Simulation summary

Calculations on a Ga atom (bonded to 5 O; 2.94 Å from the defect) at interstitial H (charge +1; as a hydroxyl; nearest metals In at 2.5 Å, Zn at 2.6 Å, Zn at 2.8 Å, Ga at 2.9 Å and Zn at 3.2 Å) in low-density a-InGaZnO4 (ρ = 5.53 g/cm³) with LAK on r²SCAN geometries (remark: such values missed their lab check; a learned potential made the glass) yield a ⁷¹Ga C_Q of -17.4 MHz. Calculations on a Zn atom (with a share of the trapped electrons; neighbours O at 1.97, 2.02 and 2.19 Å; nearest metal Ga at 2.55 Å; 1.58 Å from the defect) at an O vacancy (charge 0; the missing O was bonded to 1 In, 1 Ga and 1 Zn; nearest metals Ga at 1.5 Å, Zn at 1.6 Å, In at 2.2 Å, Zn at 3.3 Å and Zn at 3.4 Å) in amorphous indium gallium zinc oxide with an atomic ratio of In:Ga:Zn = 2:1:2 with HSE06 ΔSCF on r²SCAN geometries (remark: not checked against measurements; a learned potential made the glass) yield a ΔBE(Zn 2p) relative to the Zn mean in the defect-free film of 0.23 eV. With r2SCAN, we obtain for single S atom adsorbed on the fcc Cu(100) surface in each periodic cell (slab cell with in-plane area A = 102 Å^2) a mean length of the Cu–S bonds joining the added atoms to the substrate of 2.26 Å. Calculations on the gas-phase dissociative electron attachment e⁻ + ZnEt(OtBu) → ZnEt + OtBu⁻ with ωB97M-V//ωB97X-D3(BJ) (remark: not checked against measurements) yield a thermochemical threshold at 0 K of 2.01 eV. Calculations on the removal of one surface atom as IrI3(g) on I/Ir(111) with 11.8 I atoms nm⁻² adsorbed on the originally clean surface (0.76 nm² slab cell) with RPBE//r²SCAN+rVV10 (remark: not checked against measurements; a rebuilt layer, which a real surface needn't reach; an upper bound) yield a lowest removal energy found among the sites, with any ligands supplied by the surface of 1.49 eV. Calculations on the reaction Ru(EtCp)2 → C14H17Ru* + H* (by C-H scission, and then H2O leaves to the gas; Ru(EtCp)2 = bis(ethylcyclopentadienyl)ruthenium) at a full inhibitor layer of acetic acid (bound by AcOH + OH* → C2H3O2* + H2O; 5.7 per nm²), less one molecule per cell, on OH-terminated wz-CoO(0001), 5.7 bridge-bonded OH per nm², a model for cobalt's native oxide (in-plane cell area 1.40 nm²) with r²SCAN+rVV10 (remark: not checked against measurements) yield a transition-state energy relative to the separated reactants of 0.78 eV, a surface reaction barrier starting from the adsorbed state of 1.62 eV, a shift of the transition-state energy by the inhibitor, inhibited less uninhibited surface, each at its best site of 0.68 eV, a ΔE_r for forming the adsorbed products from the non-interacting reactants of 0.63 eV and a reaction energy to the fully separated products, referenced to the separated reactants of 1.93 eV. Calculations on AlCl3 adsorbed on 4H-SiC(000-1), with one H on each top C atom (coverage 1.02 per nm², intact) with HSE06-D3//r²SCAN+rVV10 (remark: not checked against measurements; counts from the monomer, though the vapour can be largely dimers) yield an E_slab+ads − E_slab − E_ads,free of -0.67 eV. With ωB97X-D3(BJ), we obtain for gaseous Mo(NH2NH)Cl3 a magnitude of the dipole moment of 6.56 D. With PBEsol ΔSCF on r²SCAN+rVV10 geometries, we obtain for a surface Ga atom (bonded to 3 N and F; 1.8 Å below the surface's top heavy atom; one of 6 alike) of GaN(0001), with three F for every four top Ga atoms (remark: its lab check passed, but had no case like this; the slab has an unscreened polarization field; its calibration, in a metal, may not carry over) a Ga 2p3/2 XPS binding energy on the vacuum scale with single-line experimental calibration of 1124.32 eV. Calculations on an unsupported 1.16-nm-thick nanosheet with (100) faces, made of Nb (columbium) [Im-3m] (thickness of 7 atomic planes) with PBEsol on rescaled r²SCAN geometries yield a N(E_F) of 1.07 states/(eV atom). Calculations on SiF* → F* + Si* on the Si-terminated C54-TiSi2(111) surface with optB88-vdW//rev-vdW-DF2 (remark: not checked against measurements; the surface itself rearranges) yield a surface reaction energy ΔE, each adsorbate in its own cell of 0.03 eV. With r²SCAN+rVV10//rev-vdW-DF2, we obtain for the reaction Ru(C6H6)(tmm)(g) + H2(g) → Ru(s) + C6H6(g) + 2 C2H4(g) (tmm: trimethylenemethane) (remark: this method missed its lab check, putting depositions too far uphill) a reaction energy (electronic) of -1.12 eV, a Gibbs free energy change at 200 °C for gaseous reactants and products each at 1 bar of -1.97 eV, a Gibbs free energy change at 300 °C for gaseous reactants and products each at 1 bar of -2.17 eV and a Gibbs free energy change at 400 °C for gaseous reactants and products each at 1 bar of -2.36 eV. Calculations on the etch step (*Ge)2(*GeH)Si(OH) + H2O(g) → (*Ge)(*GeH)Si(OH)2 + *GeH (H2O breaking the Si-Ge back bond) on Si0.5Ge0.5(100)(2×1) with two H per dimer (one on each atom) (central Si with r(Si–O) = 1.66 Å and r(Si–Ge) = 2.39, 2.39, 2.46 Å before reaction, scissile bond 2.39 Å, A_cell = 1.22 nm²) with r²SCAN+rVV10 (remark: one random arrangement of the alloy) yield a zero-point energy correction to the barrier relative to the adsorbed reactant of -0.05 eV, a zero-point vibrational energy (ZPVE) contribution to the transition state energy relative to isolated reactants of 0.03 eV, a ΔE_ZPE of adsorption into the pre-reaction state of 0.08 eV and a ZPE correction to ΔE_rxn (product relative to separated reactants) of 0.01 eV. With ωB97M-V//r²SCAN+rVV10, we obtain for Mo(CO)6 adsorbed on a full inhibitor layer of benzotriazole (bound by benzotriazole + OH* → C6H4N3* + H2O; 3.6 per nm²) on amorphous Al2O3 with 7.2 OH per 100 Å² of surface (in-plane cell area 1.11 nm²) (remark: not checked against measurements; one patch of a glass that a learned potential made; the slab has a lower form) a molecular ΔE_ads (negative for binding) of -0.67 eV. Calculations on gaseous RuCpEt⁺ (cation of: (cyclopentadienyl)(ethyl)ruthenium) with ωB97M-V//ωB97X-D3(BJ) yield a multiplicity of the most stable spin state of 2. With ωB97X-D3(BJ), we obtain for gaseous CoCp(CNMe) (name: (cyclopentadienyl)(methyl isocyanide)cobalt) a shortest center-to-ligand Co-C distance of 1.853 Å, a longest Co(center)–C(ligand) distance of 2.237 Å and an angle between the Co–C bond and the Co–Cp centroid vector of 140 °. With HISS, we obtain for a Si dangling bond (backed by two N and one O) near the interface of Si4O5N2 on Si(001) (1.9 Å into the amorphous Si4O5N2 from interface 1) (remark: one site in one model; the same calculation in HSE06 missed its lab check) a defect effective U parameter centered on charge state 0 of 0.69 eV. Calculations on the Σ7 (21-30) twin boundary in WC-type MoP with PBEsol (remark: not checked against measurements) yield a grain boundary energy per unit area of 1.135 J m-2. Calculations on nitrogen-doped t-Hf0.5Zr0.5O2 (P42/nmc), anion-site dopant fraction 3.12%, compensating oxygen-vacancy fraction 1.56% of O sites (zero external stress, random alloy modelled by one Hf16Zr16O61N2 SQS) with r2SCAN (remark: not checked against measurements) yield an orientationally averaged ε_∞ of 4.99. Calculations on the reaction H2* + Cl* → HCl* + H* on Al-terminated θ-CuAl2(001) precovered with 9.6 Cl per nm² (slab cell with a surface area of 1.46 nm²) with r²SCAN+rVV10//rev-vdW-DF2 (remark: the same calculation in rev-vdW-DF2 missed its lab check on clean surfaces' barriers; the surface itself rearranges; an adsorbed state may be short-lived; the layer has a lower arrangement that the search missed; the barrier may be too high, as the path starts above the reactants' lowest state; may include a further rebuilding of the surface) yield an energy barrier measured from the isolated adsorbed reactants of 1.38 eV. With r²SCAN + Boltzmann transport with a constant mean free path, we obtain for A15 Mo3Al [Pm-3n] (r2SCAN structure) (remark: this method missed its lab check; the mean Hall coefficient's sign depends on the scattering that is assumed) an ordinary Hall effect (OHE) coefficient at 295 K (weak field, negative for electrons) of -1.80 ×10⁻¹⁰ m³/C. With r²SCAN ΔSCF on r²SCAN+rVV10 geometries, we obtain for a Cl atom (bonded to Si; Cl-Si 2.12 Å) of intact adsorbed SiCl4 on clean (-111) face of HfO2 in the monoclinic phase (adsorbed at an areal density of 0.76/nm²) (remark: not checked against measurements; at best metastable, as a reacted form is lower) a Cl 2p3/2 CLS vs. Si-bonded Cl in gas-phase SiCl4 of -2.94 eV, an initial-state term of ΔE_B(Cl 2p3/2) relative to Cl attached to Si in SiCl4 gas of -1.70 eV and a final-state contribution to the Cl 2p3/2 core-level shift relative to Cl bonded to Si in gas-phase SiCl4 of -1.24 eV. With rev-vdW-DF2, we obtain for the elementary step SiH2Br2* + * → SiHBr2* + H* on tetragonal MoSi2(112) with Si termination (remark: not checked against measurements) a surface reaction energy ΔE, each adsorbate in its own cell of -1.19 eV. With rev-vdW-DF2, we obtain for Re lattice-matched in-plane to an W(100) substrate (remark: the same calculation in r2SCAN+rVV10 missed its lab check on wetting) a layer 1 addition energy per atom, relative to the equilibrium bulk metal (negative: wets) of -0.34 eV, an energy per atom to add ML 2, referenced to strain-free bulk metal of 0.33 eV, an energy per atom to add ML 3, referenced to strain-free bulk metal of 0.19 eV, a Δγ for the first monolayer, bulk-metal reference of -0.54 J m-2, a monolayer binding energy per adatom, relative to atoms in vacuum, for the first ML (> 0 if bound) of 8.42 eV and an energy change per atom on swapping the first monolayer with the substrate's outermost layer of 0.34 eV.